RPBE predicts that the (100) face of SnBi [I$\bar{4}$m2] has a surface energy of 0.16 J/m2.
DFT (r2SCAN) gives Li2Ti3O7 [P21/m] a depth of the self-trapped hole's level of 1.76 eV, a hole self-trapping energy of 0.73 eV and a depth of the level of a hole self-trapped on O of 1.76 eV.
DFT (r2SCAN) gives CdAl$_4$As$_4$Se [R3m] a bulk modulus of 70 GPa.
DFT (r2SCAN) gives the (111) face of YIn$_2$Sn [P4/mmm] an adsorption energy of whole H2 in r2SCAN of -0.23 eV.
r²SCAN+rVV10 predicts that the (114) surface of Ge2SiSe6 [I-42d] has a surface energy of 0.66 J/m2.
DFT (r2SCAN) gives the (100) face of CsCl-type HfOs a work function of 3.33 eV.
r²SCAN+rVV10 predicts that the (001) face of Ag$_2$CdGeTeS$_3$ [Cm] has a surface energy of 0.42 J/m2.
DFT (r2SCAN) predicts that Ca2Rh12Si7 [P-6] has a spin polarisation of the current, negative for the minority spin of 0.00 %, a lowest plasma frequency of any direction of 1.77 eV, a highest plasma frequency of any direction of 2.30 eV, a resistivity times mean free path of 30.8 10⁻¹⁶ Ω m², a resistivity times mean free path, along the best axis of 19.8 10⁻¹⁶ Ω m² and a resistivity times mean free path, along the worst axis of 42.6 10⁻¹⁶ Ω m².